DFT results

HfZrO4 in Pc, C on O's site, on the O site with 2 Hf + 2 Zr neighbours at a mean 2.19 Å, net spin 0 μB at charge +2 and 1 μB at charge +1, in a metastable form at charge +1 | HSE06 (remark: it has rearranged away from the named sites; one charge is never the lowest (negative U)) | mass-weighted displacement ΔQ between the charge states (+2/+1): 3.25 amu^½ Å | largest displacement of an atom between the charge states (+2/+1): 0.21 Å
the first intermediate in the aqueous cleavage of the Si-O bond of Si((CH2)3NH2)(OH)2-OSiH3 (a cluster model of a low-k film or a silane's monolayer) by acid hydrolysis with H3O⁺, 3 further explicit waters, etchant at 1 mol/L, associative path; at this point: adduct | ωB97M-V/SMD//B3LYP-D4 | Si-O Wiberg bond order (bond to the leaving group): 0.56 | intrinsic atomic orbital charge on the central Si: 1.76 e | intrinsic atomic orbital charge on the leaving O: -1.02 e